Computed values

Ag₃AuIn₈ (I4₁22, tetragonal)
functional: r²SCAN
cell volume per atom: 22.4 Å^3/atom

PbHg₄S₅ (P3m1, trigonal)
functional: PET-OMAD-S (machine-learned potential)
cell volume per atom: 26.9 Å^3/atom

Sr₂HfSnO₆ (C2/m, monoclinic)
functional: optB88-vdW
cell volume per atom: 13.8 Å^3/atom

SrAg₄Zn (P-6m2, hexagonal)
functional: LDA
cell volume per atom: 19.6 Å^3/atom

FePt6Cu (I4/mmm)
functional: GGA-PBEsol
cell volume per atom: 14.2 Å^3/atom

NiMoF₆ (R-3, rhombohedral), +1.2% uniaxial strain along [0001]
functional: HSE06
cell volume per atom: 13.6 Å^3/atom

CTe2 (Pbcn)
functional: r2SCAN+D3(BJ)
cell volume per atom: 34.9 Å^3/atom

Ti₄CoAl₃ (Cm, monoclinic), +0.5% biaxial strain in the (001) plane
functional: r²SCAN
cell volume per atom: 15.4 Å^3/atom

Al3MoC4 (R-3m)
functional: HSE03
cell volume per atom: 9.7 Å^3/atom

Co₂Pd₃Pt₄ (C2/m, monoclinic)
functional: GGA-PBEsol
cell volume per atom: 14.0 Å^3/atom

NiCu4 (P42/m), at 4 GPa
functional: GGA-PBEsol
cell volume per atom: 10.9 Å^3/atom

Bi₂AsSeCl (I-4m2, tetragonal), at 1 GPa
functional: PET-OMat-S (machine-learned potential)
cell volume per atom: 27.9 Å^3/atom